Task: estimate the HSE06 result for a neutral Al vacancy in RbAlS<sub>2</sub> (space group Ama2) (48-atom simulation cell).
Answer: calculated largest gap near E<sub>F</sub> 2.727 eV, total magnetization of the cell 1 Bohr magnetons and largest atomic spin magnetic moment 0.190 Bohr magnetons

Q: What does WC give for BaSrOsRhO<sub>6</sub> (space group R3) (remark: doubtful: it includes the strain energy of another functional's geometry)?
A: The heat of formation is -1.76 eV atom⁻¹.

Q: What does AM05 give for Sn substituting for Ge in CaRh6Ge3Sb (space group P-6m2) (1 in 9)?
A: The density of electronic states g(E) within roughly 0.4 eV on either side of the Fermi level is 0.420 states/eV per atom.

Task: estimate the PBEsol result for a Ta-on-Cd substitution in CdO (space group Fm-3m) (1 out of 16).
Answer: density of electronic states g(E) within roughly 0.4 eV on either side of the Fermi level 0.094 states/eV per atom

Q: What does r2SCAN+D3(BJ) give for a neutral Se vacancy (site 1 of 6) in TaPt<sub>3</sub>Se<sub>6</sub>Te<sub>2</sub> (space group P3m1) (36-atom simulation cell)?
A: The mean outward relaxation of the nearest neighbours around the defect is 0.405 Å and the largest displacement magnitude among host-lattice atoms is 0.451 Å.

Task: estimate the vdW-DF-cx result for a neutral Hf antisite on the Zr site in Hf<sub>2</sub>ZrAl (space group P4/mmm) (32-atom supercell, referenced to the pure elements) (remark: doubtful: it includes the strain energy of another functional's geometry).
Answer: defect formation energy 0.07 eV

Task: estimate the HSE06 result for Pt<sub>6</sub>Cu<sub>5</sub>As (space group Immm).
Answer: density of electronic states g(E) within roughly 0.4 eV on either side of the Fermi level 0.299 states/eV per atom

Task: estimate the r2SCAN+SOC result for a Pb-on-As substitution in SrFe<sub>2</sub>PAs (space group I4mm) (1 out of 5).
Answer: substitution energy 2.56 eV

Q: What does LDA give for the (001) face of MoNiB<sub>2</sub> (space group Pnma) (13.4 Å thick)?
A: The density of electronic states g(E) within roughly 0.2 eV on either side of the Fermi level is 0.325 states/eV per atom.

Task: estimate the BLYP result for a neutral Sn antisite on the Te site (next to 6 Sn) in Sn<sub>4</sub>Ge<sub>2</sub>S<sub>3</sub>Te<sub>3</sub> (space group Pm) (24-atom supercell, referenced to the pure elements) (remark: doubtful: it includes the strain energy of another functional's geometry).
Answer: defect formation energy 1.96 eV

Task: estimate the LDA result for Sc<sub>5</sub>GaTe<sub>4</sub> (space group I4/m).
Answer: calculated band gap E<sub>g</sub> 0.00 eV

Q: What does PBEsol+SOC give for Rh2Co3Ni (space group P3m1)?
A: The density of electronic states g(E) within roughly 0.2 eV on either side of the Fermi level is 1.225 states/eV per atom, the largest atomic spin magnetic moment is 1.730 Bohr magnetons and the maximum on-site orbital magnetic moment (absolute value) is 0.083 Bohr magnetons.

Q: What does MACE-MPA-0 (machine-learned potential) give for the (100) face of CoZnSn (space group Ama2) (10.3 Å thick)?
A: The surface energy per unit area is 1.00 J m-2.

Q: What does HSE06 give for a neutral native Tl interstitial in K<sub>2</sub>TlAsCl<sub>6</sub> (space group R3) (30-atom supercell, referenced to the pure elements) (remark: doubtful: it includes the strain energy of another functional's geometry)?
A: The defect formation energy is 1.08 eV.

Task: estimate the SCAN+rVV10 result for the (101) face of Sc<sub>3</sub>RhNi<sub>2</sub> (space group P4/mmm) (9.0 Å thick) (remark: doubtful).
Answer: density of electronic states g(E) within roughly 0.2 eV on either side of the Fermi level 0.619 states/eV per atom

Q: What does MEAM (force field) give for Mn<sub>2</sub>Fe (space group C2/c)?
A: The G<sub>Hill</sub> is 38.06 GPa, the polycrystalline Young's modulus (Hill) is 104.9 GPa, the ν (Hill average) is 0.378, the v<sub>L</sub> (polycrystal) is 5.077 km/s, the speed of sound (shear waves, polycrystal) is 2.250 km/s and the θ<sub>D</sub> from the mean sound velocity is 328.4 K.

Q: What does r2SCAN give for Na2ThAs2 (space group P-3m1)?
A: The calculated largest gap near E<sub>F</sub> is 1.621 eV and the calculated HOMO-LUMO gap is 1.621 eV.

Q: What does r2SCAN+rVV10 give for a neutral Br vacancy in Cs<sub>2</sub>NaAsBr<sub>6</sub> (space group Fm-3m) (30-atom simulation cell)?
A: The calculated largest gap near E<sub>F</sub> is 1.233 eV and the calculated HOMO-LUMO gap is 1.112 eV.

Q: What does PBEsol give for the (010) face of Ag<sub>2</sub>Al (space group Cm) (8.7 Å thick)?
A: The surface energy per unit area is 1.17 J m-2.

Task: estimate the PBEsol result for RbKZn<sub>2</sub>P<sub>2</sub> (space group P-3m1).
Answer: lowest zone-center optical phonon frequency (negative if imaginary) 56.61 1/cm

Task: estimate the HSEsol result for a nanosheet of HfNbSnS<sub>6</sub> (space group P312) (2-layer stack).
Answer: calculated band gap E<sub>g</sub> 0.00 eV

Q: What does rev-vdW-DF2 give for the (100) face of TiRhSi (space group Pnma) (6.2 Å thick)?
A: The density of electronic states g(E) within roughly 0.2 eV on either side of the Fermi level is 0.735 states/eV per atom.

Task: estimate the LDA result for the (11-20) face of Y<sub>3</sub>Sc<sub>2</sub> (space group R-3m) (3.4 Å thick).
Answer: density of electronic states g(E) within roughly 0.2 eV on either side of the Fermi level 2.872 states/eV per atom

Q: What does r2SCAN give for InMnVF<sub>6</sub> (space group P312)?
A: The a is 5.489 Å, the c lattice constant is 5.725 Å, the ρ<sub>calc</sub> is 3.721 g/cm3, the mean nearest-neighbour distance is 2.057 Å and the shortest nearest-neighbor distance is 1.952 Å.